HSE06 on r²SCAN geometries predicts that an O atom (bonded to 1 In, 1 Ga and 1 Zn at 1.81 to 2.09 Å) in low-density a-InGaZnO₄ model with ρ = 4.75 g·cm⁻³ (sample 4, generated by quenching, no defect introduced) (remark: such values missed their lab check; a learned potential made the glass) has a nuclear quadrupole coupling constant C_Q of ¹⁷O of 3.97 MHz.